First-principles data

dimolybdenum nitride (I41/amd, tetragonal), Ru_{N} center, rich limits set by the pure elements or spontaneous vacancies, ignoring other compounds by r2SCAN meta-GGA (remark: not checked against measurements; the host's order may not be its lowest; the perfect host can distort, which makes this less sure) => solution energy (Mo-rich, Ru from bulk Ru) 5.86 eV, solution energy (N-rich, Ru from bulk Ru) 5.90 eV
one Na atom inserted into an a-C:H network containing 36% hydrogen, charge +1, Fermi level at mid-gap, mean over cells' lowest sites by r2SCAN+rVV10 on r2SCAN geometries (remark: not checked against measurements; the glass is a bond-switching model) => solution energy (against bulk Na) -0.03 eV, solution energy (against a free Na atom) -1.16 eV
porous organosilicate glass (SiCOH) with two methyl groups to three Si (modelled as Si27C18O45H54), one Ar atom, at one cell's lowest site, centred 2.88 Å from the nearest atom of the undisturbed glass, closest contact Ar to H 3.01 Å by r2SCAN+rVV10 (remark: not checked against measurements; the glass is a bond-switching model) => solution energy (from the free gas, negative if bound) -0.20 eV, zero-point correction to the solution energy 0.01 eV
La interstitial in a-LaAlO3, charge +3, Fermi level at mid-gap, mean over cells' lowest sites by r2SCAN+rVV10 on r2SCAN geometries (remark: not checked against measurements; a learned potential made the glass) => solution energy (against bulk La) -4.40 eV, solution energy (against a free La atom) -8.62 eV
dititanium nitride (P42/mnm, tetragonal), Li_{Ti} center by RPBE on r2SCAN geometries (remark: not checked against measurements) => solution energy (against bulk Li and bulk Ti) 1.82 eV
organosilicate glass (SiCOH) with one methyl group to each Si (modelled as Si22C22O33H66), one N2 molecule, at one cell's lowest site, centred 2.16 Å from the nearest atom of the undisturbed glass, closest contact N to H 2.58 Å by rev-vdW-DF2 on r2SCAN+rVV10 geometries (remark: not checked against measurements; the glass is a bond-switching model) => solution energy (from the free gas, negative if bound) -0.16 eV
TiSi2 (Fddd), Li on Si's site, rich limits set by the pure elements or spontaneous vacancies, ignoring other compounds by optB86b-vdW on r2SCAN geometries (remark: not checked against measurements) => solution energy (Ti-rich, Li from bulk Li) 0.67 eV, solution energy (Si-rich, Li from bulk Li) 1.49 eV
ruthenium (P63/mmc, hexagonal), Br trapped at a vacancy, Br next to 12 Ru, including the vacancy's formation, Br taken from Br2 gas by r2SCAN+rVV10 on rescaled r2SCAN geometries (remark: not checked against measurements) => solution energy (without zero-point energy) 3.91 eV, solution energy (with zero-point energy from r2SCAN) 3.92 eV
Ca interstitial in a-Si4O5N2, charge +2, Fermi level at mid-gap, mean over cells' lowest sites by DD-PBE0 on r2SCAN geometries (remark: not checked against measurements; a learned potential made the glass) => solution energy (against a free Ca atom) -3.80 eV
V (Im-3m), C trapped at a vacancy, C next to 6 V, including the vacancy's formation, C taken from diamond by r2SCAN meta-GGA (remark: not checked against measurements; run without spin, though r2SCAN would give the crystal moments) => solution energy (without zero-point energy) 0.99 eV
normal-density amorphous SiO2 generated by bond switching, one H2 molecule, at one cell's lowest site, centred 2.81 Å from the nearest atom of the undisturbed glass, closest contact H to O 2.57 Å by rev-vdW-DF2 on r2SCAN+rVV10 geometries (remark: not checked against measurements; the glass is a bond-switching model) => solution energy (from the free gas, negative if bound) -0.09 eV
an extra Cu atom in amorphous Na2Si2O5, charge +1, Fermi level at mid-gap, mean over cells' lowest sites by r2SCAN meta-GGA (remark: not checked against measurements; a learned potential made the glass) => solution energy (against bulk Cu) 0.96 eV, solution energy (against a free Cu atom) -2.94 eV